Simulation summary

Crystal & Symmetry & Method & Calculated density [g/cm³] & Mean nearest-neighbor separation [angstrom] & Cell length a [angstrom] & Cell length b [angstrom] & Cell parameter along the c axis [angstrom] & Average distance between Se and its 2 nearest neighbours [angstrom] \\
\hline
Au$_{2}$SSe$_{3}$SnSr & P1, #1 & GGA-PBEsol & 6.779 & 2.488 & 6.442 & 6.458 & 6.598 & 2.511 \\